{"compound": "amorphous mixed oxide of indium, gallium and zinc in the atomic proportions 5:1:6", "system": "O atom (bonded to 3 In; 2.36 Å from the defect) at interstitial H (charge -1; as a hydroxyl; nearest metals Zn at 2.4 Å, In at 2.6 Å, In at 2.8 Å, In at 2.9 Å and In at 3.1 Å)", "method": "r²SCAN", "remark": "such values missed their lab check; a learned potential made the glass; metals trap two of the electrons, and in HSE06 such forms are almost never as stable as charge +1; includes a lasting rearrangement of the glass", "quadrupole coupling C_Q of ¹⁷O [MHz]": 2.76, "field-gradient asymmetry η": 0.79}
{"compound": "InGaZnO4 in a low-density amorphous state at 4.75 g/cm³", "system": "O atom (bonded to 1 In and 2 Ga; 2.72 Å from the defect) at an O vacancy (charge 0; the missing O was bonded to 2 In and 1 Ga; nearest metals Ga at 1.6 Å, In at 1.8 Å, In at 2.4 Å, Ga at 3.4 Å and In at 3.6 Å)", "method": "r²SCAN", "remark": "such values missed their lab check; a learned potential made the glass", "quadrupole coupling C_Q of ¹⁷O [MHz]": 5.85, "field-gradient asymmetry η": 0.53}
{"compound": "amorphous mixed oxide of indium, gallium and zinc in the atomic proportions 2:2:1", "system": "O atom (bonded to 1 Ga and 2 Zn; 3.35 Å from the defect) at interstitial H (charge +1; as a hydroxyl; nearest metals Ga at 2.5 Å, Zn at 2.6 Å, In at 2.8 Å, In at 2.8 Å and In at 3.0 Å)", "method": "HSE06 on r2SCAN geometries", "remark": "such values missed their lab check; a learned potential made the glass", "quadrupole coupling C_Q of ¹⁷O [MHz]": 3.53}
{"compound": "a-In-Zn-O (cation ratio In:Zn = 1:2)", "system": "O atom (bonded to 3 In; to 3 In and 1 Zn without the defect; 2.07 Å from the defect) at an O vacancy (charge +2; the missing O was bonded to 4 In; nearest metals In at 2.4 Å, In at 2.4 Å, In at 2.5 Å, In at 2.7 Å and Zn at 3.0 Å)", "method": "r²SCAN", "remark": "such values missed their lab check; a learned potential made the glass; the structure isn't a minimum in HSE06", "quadrupole coupling C_Q of ¹⁷O [MHz]": 3.91, "field-gradient asymmetry η": 0.38}
{"compound": "amorphous mixed oxide of indium, gallium and zinc in the atomic proportions 3:1:1", "system": "O atom (bonded to 4 In; 2.79 Å from the defect) at interstitial H (charge -1; as H on metal; nearest metals Zn at 1.7 Å, In at 1.9 Å, Zn at 2.3 Å, In at 2.7 Å and In at 3.3 Å)", "method": "LAK on r2SCAN geometries", "remark": "such values missed their lab check; a learned potential made the glass; usually not the lowest form at this charge; includes a lasting rearrangement of the glass", "quadrupole coupling C_Q of ¹⁷O [MHz]": 1.24}
{"compound": "amorphous mixed oxide of indium, gallium and zinc in the atomic proportions 4:1:1", "system": "O atom (bonded to 2 In, 1 Ga and 1 Zn; 3.59 Å from the defect) at interstitial H (charge +1; as a hydroxyl; nearest metals Ga at 2.4 Å, In at 2.6 Å, In at 2.6 Å, In at 2.9 Å and Ga at 3.2 Å)", "method": "HSE06 on r2SCAN geometries", "remark": "such values missed their lab check; a learned potential made the glass", "quadrupole coupling C_Q of ¹⁷O [MHz]": 2.04}
{"compound": "amorphous In-Ga-Zn oxide (In:Ga:Zn = 1:1:4)", "system": "O atom (bonded to 1 Ga and 3 Zn; 3.64 Å from the defect) at an O vacancy (charge +2; the missing O was bonded to 1 Ga and 3 Zn; nearest metals Zn at 2.2 Å, Zn at 2.4 Å, Ga at 2.4 Å, Zn at 2.6 Å and Ga at 3.1 Å)", "method": "LAK on r2SCAN geometries", "remark": "such values missed their lab check; a learned potential made the glass", "quadrupole coupling C_Q of ¹⁷O [MHz]": 1.54}
{"compound": "a-In-Ga-O (cation ratio In:Ga = 1:1)", "system": "O atom (bonded to 3 In and 1 Ga; 3.34 Å from the defect) at interstitial H (charge +1; as a hydroxyl; nearest metals Ga at 2.5 Å, Ga at 2.6 Å, In at 2.7 Å, In at 3.0 Å and In at 3.0 Å)", "method": "HSE06 on r2SCAN geometries", "remark": "such values missed their lab check; a learned potential made the glass", "quadrupole coupling C_Q of ¹⁷O [MHz]": 2.70}
{"compound": "a-Ga-Zn-O (cation ratio Ga:Zn = 1:1)", "system": "O atom (bonded to 2 Ga; to 2 Ga and 1 Zn without the defect; 3.57 Å from the defect) at interstitial H (charge -1; as a hydroxyl; nearest metals Ga at 2.3 Å, Zn at 2.5 Å, Zn at 2.8 Å, Zn at 2.9 Å and Zn at 3.0 Å)", "method": "r²SCAN", "remark": "such values missed their lab check; a learned potential made the glass; metals trap two of the electrons, and in HSE06 such forms are almost never as stable as charge +1; includes a lasting rearrangement of the glass", "quadrupole coupling C_Q of ¹⁷O [MHz]": 4.40, "field-gradient asymmetry η": 0.85}
{"compound": "amorphous mixed oxide of indium, gallium and zinc in the atomic proportions 2:1:1", "system": "O atom (bonded to 3 In and 1 Zn; 3.63 Å from the defect) at an O vacancy (charge 0; the missing O was bonded to 4 In; nearest metals In at 1.7 Å, In at 1.9 Å, In at 2.4 Å, In at 2.7 Å and In at 3.6 Å)", "method": "LAK on r2SCAN geometries", "remark": "such values missed their lab check; a learned potential made the glass", "quadrupole coupling C_Q of ¹⁷O [MHz]": -3.60}
{"compound": "amorphous mixed oxide of indium, gallium and zinc in the atomic proportions 3:1:2", "system": "O atom (bonded to 1 Ga and 3 Zn; to 1 Ga and 2 Zn without the defect; 3.69 Å from the defect) at an O vacancy holding one H (charge +1; as H on metal; the missing O was bonded to 1 In and 3 Zn; nearest metals Zn at 2.0 Å, In at 2.1 Å, Zn at 2.4 Å, Zn at 2.5 Å and Zn at 3.4 Å)", "method": "LAK on r2SCAN geometries", "remark": "such values missed their lab check; a learned potential made the glass", "quadrupole coupling C_Q of ¹⁷O [MHz]": 4.70}
{"compound": "amorphous mixed oxide of indium, gallium and zinc in the atomic proportions 1:3:2", "system": "O atom (bonded to 3 Ga at 1.86 to 1.90 Å), defect-free, quenched sample 3", "method": "LAK on r2SCAN geometries", "remark": "such values missed their lab check; a learned potential made the glass", "quadrupole coupling C_Q of ¹⁷O [MHz]": 5.59}
{"compound": "In2O3 in the amorphous state", "system": "O atom (bonded to 4 In; to 3 In without the defect; 3.40 Å from the defect) at an O vacancy holding one H (charge -1; as H on metal; the missing O was bonded to 3 In; nearest metals In at 1.8 Å, In at 1.9 Å, In at 2.2 Å, In at 3.5 Å and In at 3.5 Å)", "method": "LAK on r2SCAN geometries", "remark": "such values missed their lab check; a learned potential made the glass; it may ionize in a larger cell; metals trap two of the electrons, and in HSE06 such forms are almost never as stable as charge +1", "quadrupole coupling C_Q of ¹⁷O [MHz]": -2.59}
{"compound": "a-In-Ga-O (cation ratio In:Ga = 2:1)", "system": "O atom (bonded to 2 In and 1 Ga at 1.83 to 2.20 Å), defect-free, quenched sample 1", "method": "LAK on r2SCAN geometries", "remark": "such values missed their lab check; a learned potential made the glass", "quadrupole coupling C_Q of ¹⁷O [MHz]": 4.99}
{"compound": "amorphous In-Ga-Zn oxide (In:Ga:Zn = 1:1:2)", "system": "O atom (bonded to 1 In, 1 Ga and 2 Zn; 3.87 Å from the defect) at interstitial H (charge -1; as H on metal; nearest metals Zn at 1.7 Å, In at 1.9 Å, Zn at 2.7 Å, Ga at 2.9 Å and Zn at 3.4 Å)", "method": "HSE06 on r2SCAN geometries", "remark": "such values missed their lab check; a learned potential made the glass; usually not the lowest form at this charge; includes a lasting rearrangement of the glass", "quadrupole coupling C_Q of ¹⁷O [MHz]": -2.82}
{"compound": "amorphous Ga-Zn oxide (Ga:Zn = 2:1)", "system": "O atom (bonded to 2 Ga and 1 Zn; 3.88 Å from the defect) at interstitial H (charge +1; as a hydroxyl; nearest metals Zn at 2.2 Å, Zn at 2.4 Å, Zn at 2.5 Å, Ga at 2.7 Å and Zn at 2.9 Å)", "method": "r²SCAN", "remark": "such values missed their lab check; a learned potential made the glass", "quadrupole coupling C_Q of ¹⁷O [MHz]": 4.32, "field-gradient asymmetry η": 0.27}
{"compound": "amorphous mixed oxide of indium, gallium and zinc in the atomic proportions 1:3:6", "system": "O atom (bonded to 2 Ga and 1 Zn; 3.89 Å from the defect) at interstitial H (charge -1; as H on metal; nearest metals Zn at 1.7 Å, In at 1.8 Å, In at 2.7 Å, Zn at 3.3 Å and In at 3.4 Å)", "method": "r²SCAN", "remark": "such values missed their lab check; a learned potential made the glass; usually not the lowest form at this charge", "quadrupole coupling C_Q of ¹⁷O [MHz]": 5.22, "field-gradient asymmetry η": 0.56}
{"compound": "amorphous mixed oxide of indium, gallium and zinc in the atomic proportions 5:1:3", "system": "O atom (bonded to 4 In; 3.84 Å from the defect) at interstitial H (charge +1; as a hydroxyl; nearest metals In at 2.5 Å, In at 2.7 Å, Zn at 2.8 Å, In at 2.9 Å and In at 3.0 Å)", "method": "r²SCAN", "remark": "such values missed their lab check; a learned potential made the glass", "quadrupole coupling C_Q of ¹⁷O [MHz]": 0.87, "field-gradient asymmetry η": 0.07}
{"compound": "a-In-Ga-O (cation ratio In:Ga = 1:5)", "system": "O atom (bonded to 1 In and 2 Ga; 3.32 Å from the defect) at interstitial H (charge -1; as a hydroxyl; nearest metals Ga at 2.5 Å, In at 2.6 Å, Ga at 2.7 Å, Ga at 3.0 Å and Ga at 3.1 Å)", "method": "r²SCAN", "remark": "such values missed their lab check; a learned potential made the glass; metals trap two of the electrons, and in HSE06 such forms are almost never as stable as charge +1", "quadrupole coupling C_Q of ¹⁷O [MHz]": 4.42, "field-gradient asymmetry η": 0.82}
{"compound": "a-In-Zn-O (cation ratio In:Zn = 1:1)", "system": "O atom (bonded to 1 In and 3 Zn; 3.46 Å from the defect) at interstitial H (charge -1; as a hydroxyl; nearest metals In at 2.3 Å, In at 2.7 Å, Zn at 2.8 Å, In at 2.8 Å and Zn at 3.0 Å)", "method": "HSE06 on r2SCAN geometries", "remark": "such values missed their lab check; a learned potential made the glass; it may ionize in a larger cell; metals trap two of the electrons, and in HSE06 such forms are almost never as stable as charge +1; includes a lasting rearrangement of the glass; the sign means little, as η is near 1", "quadrupole coupling C_Q of ¹⁷O [MHz]": -1.41}
{"compound": "amorphous In-Ga-Zn oxide (In:Ga:Zn = 3:2:1)", "system": "O atom (bonded to 2 In and 1 Ga; 3.44 Å from the defect) at interstitial H (charge -1; as a hydroxyl; nearest metals In at 2.6 Å, In at 2.7 Å, In at 2.9 Å, In at 2.9 Å and Ga at 3.2 Å)", "method": "r²SCAN", "remark": "such values missed their lab check; a learned potential made the glass; it may ionize in a larger cell; metals trap two of the electrons, and in HSE06 such forms are almost never as stable as charge +1", "quadrupole coupling C_Q of ¹⁷O [MHz]": 4.77, "field-gradient asymmetry η": 0.21}
{"compound": "amorphous In-Ga-Zn oxide (In:Ga:Zn = 1:2:1)", "system": "O atom (bonded to 2 Ga and 2 Zn at 1.87 to 2.17 Å), defect-free, quenched sample 2", "method": "r²SCAN", "remark": "such values missed their lab check; a learned potential made the glass", "quadrupole coupling C_Q of ¹⁷O [MHz]": 3.09, "field-gradient asymmetry η": 0.87}
{"compound": "a-In-Zn-O (cation ratio In:Zn = 1:5)", "system": "O atom (bonded to 1 In and 2 Zn; to 1 In and 3 Zn without the defect; 2.94 Å from the defect) at an O vacancy (charge 0; the missing O was bonded to 1 In and 3 Zn; nearest metals Zn at 1.6 Å, Zn at 1.7 Å, In at 2.2 Å, Zn at 2.6 Å and Zn at 3.1 Å)", "method": "LAK on r2SCAN geometries", "remark": "such values missed their lab check; a learned potential made the glass", "quadrupole coupling C_Q of ¹⁷O [MHz]": 3.94}
{"compound": "amorphous Ga-Zn oxide (Ga:Zn = 5:1)", "system": "O atom (bonded to 2 Ga; 3.90 Å from the defect) at an O vacancy holding two H (charge 0; as two H on metals; the missing O was bonded to 2 Ga and 2 Zn; nearest metals Zn at 1.8 Å, Ga at 2.0 Å, Ga at 2.1 Å, Zn at 2.3 Å and Ga at 3.3 Å)", "method": "LAK on r2SCAN geometries", "remark": "such values missed their lab check; a learned potential made the glass", "quadrupole coupling C_Q of ¹⁷O [MHz]": 5.43}